DFT results

D022 VAl3 (I4/mmm); r2SCAN+DMFT at 600 K with a fixed double counting, paramagnetic; theoretical paramagnetic-phase band gap from dynamical mean-field theory: 0.0 eV; DMFT mass renormalization: 1.22; DMFT-calculated electronic heat capacity coefficient per f.u.: 2.1 mJ/(mol K²); maximum DMFT instantaneous local moment √⟨m_z²⟩: 1.78 Bohr magnetons; maximum persistent local magnetic moment along one axis in the paramagnetic state (DMFT): 0.11 Bohr magnetons
Ti2MnRh (Fm-3m), (331) surface, no spin; r²SCAN; surface energy σ: 2.88 J m-2
CsLi₂Sb (Fm3̄m); AFQMC on cohesion (against r2SCAN+rVV10); cohesive energy correction ΔE_coh from AFQMC: 0.03 eV per atom
LaCd3(CN2)2F5 (Cm); G0W0@r2SCAN; theoretical difference between the direct and fundamental G0W0 band gaps without excitonic effects: 0.03 eV
AgCuIn2Sn2S8 (Imm2); HSE06 with spin-orbit coupling; HSE06 direct–fundamental gap difference including SOC: 0.13 eV; SOC-induced band gap narrowing (HSE06): 0.00 eV
Mn₁₃Fe₃(1 2 2) slab (Amm2); r²SCAN; surface energy σ: 1.86 J m-2
As₈S₃ (R32); diffusion Monte Carlo on cohesion (with LDA's fixed nodes, against r2SCAN); DMC correction to E_coh: -0.12 eV per atom
Sr₆Ni (Cmcm); GGA-PBEsol; magnetic moment per atom: 0.00 μB per atom
Co₂B (dicobalt boride) (I4/mcm); r²SCAN; magnetic moment per atom: 0.89 μB per atom [experiment: saturation moment per atom = 0.507 μB (Al2Cu type, bulk magnetic measurements)]
Ba2Sr(BO3)2 (C2/m), (001) surface; r²SCAN; ionization potential: 4.28 eV
CaLaAlO₄ (I4mm); r²SCAN; crystallographic density Dx: 5.30 g/cm3; energy above the lowest-energy combination of other phases: 29 meV atom⁻¹; atomization energy per atom: 6.47 eV per atom
SrY₂Te₄ (P2/m); r²SCAN; formation energy per atom: -1.79 eV per atom
La₂RuN₃ (Immm); r²SCAN; cell volume per atom: 15.5 Å^3/atom
CsK₂AlO₃ (C2/m); r²SCAN; elastic shear modulus: 16 GPa; Young's modulus of elasticity: 44 GPa
LaAuSb2 (P4/nmm); rev-vdW-DF2; magnetic moment per atom: 0.00 μB per atom
NaCaMgAlSi₄O₁₂ (C2); r²SCAN; crystallographic density Dx: 3.31 g/cm3; energy above the lowest-energy combination of other phases: 3 meV atom⁻¹; atomization energy per atom: 6.16 eV per atom